Computed values

| Compound | System | Theory | Remark | Result |
|---|---|---|---|---|
| amorphous phase of InGaZnO4 (270 K/ps quench) | In atom (neighbours O at 2.09, 2.10, 2.14, 2.23, 2.26 and 2.51 Å; nearest metal Ga at 2.99 Å; 2.77 Å from the defect) at interstitial H (charge +1; as a hydroxyl; nearest metals Ga at 2.3 Å, Zn at 2.5 Å, Zn at 2.7 Å, In at 2.8 Å and In at 3.5 Å) | LAK ΔSCF on r2SCAN geometries | not checked against measurements; a learned potential made the glass; includes a lasting rearrangement of the glass; without the cell's charged background, about 0.2 eV higher per unit of positive charge | In 3d chemical shift in binding energy, referenced to the average of all In sites in the defect-free film 0.04 eV |
| cubic In2O3 | oxygen–hydrogen complex (O_{i}–H_{i}), charge -1, atom: In with 6 O at 2.03 to 2.22 Å, 4.2 Å from the defect | r2SCAN ΔSCF | such values missed their lab check, which had only other elements | In 3d core-level shift relative to the same site in the perfect crystal -0.51 eV; In 3d XPS chemical shift vs. the mean of all indium sites in the defect-free crystal -0.55 eV; In 3d BE shift due to initial-state effects, relative to the same lattice site in the pristine bulk -0.52 eV; core-hole screening component of the indium 3d XPS chemical shift vs. the same crystallographic site in the defect-free crystal 0.01 eV |